DFT results

r²SCAN+rVV10 predicts that Fm-3m Cs2PbCl6(111) on P63/mmc MoTe2(0001) has a separation work of 0.289 J/m², a shortest nearest-neighbour distance across the interface of 3.83 Å and an interfacial dipole of 0.579 eV. r²SCAN+rVV10 gives Fm3̄m BaO(100) covered by C2/m HgCdO₂(111̄) a separation work of 0.573 J/m², a shortest nearest-neighbour distance across the interface of 2.30 Å and an interfacial dipole of 1.29 eV. r²SCAN+rVV10 predicts that P6₃/mmc BaAgSb(101̄0) covered by Cmcm Hf₃AlN(010) (remark: this method failed a lab check: work of separation) has a separation work of 1.99 J/m². r²SCAN+rVV10 predicts that P3̄m1 BaMg₂P₂(0001) covered by P4̄m2 CdZnTe₂(100) [zincblende (110)], coincidence cell 3 has a separation work of 0.508 J/m², a shortest nearest-neighbour distance across the interface of 2.57 Å and an interfacial dipole of 1.23 eV. r²SCAN+rVV10 predicts that P6₃/mmc Ru(0001) covered by Cmcm FeAl₆(001), coincidence cell 2 has a separation work of 4.67 J/m², a shortest nearest-neighbour distance across the interface of 2.51 Å and a V_CPD of -0.915 eV. r²SCAN+rVV10 predicts that Cu₃Au(111) bonded to YAlO₃(100) (remark: this method failed a lab check: a work of adhesion's change between two substrates) has an ideal work of separation (W_sep) of 1.07 J/m², a W_adh (upper limit 2 × metal surface energy) of 1.07 J/m² and a Young–Dupré contact angle of 110 °. r²SCAN+rVV10 gives I4/mmm Nd₂O₂Te(103) covered by P3̄m1 BaMg₂As₂(0001) a separation work of 1.04 J/m², a shortest nearest-neighbour distance across the interface of 1.92 Å and an interfacial dipole of 0.195 eV. r²SCAN+rVV10 gives I4/mmm MoSi₂(001) covered by I4/mmm VNi₃(001), coincidence cell 2 a separation work of 4.79 J/m², a shortest nearest-neighbour distance across the interface of 2.18 Å and a V_CPD of 0.229 eV.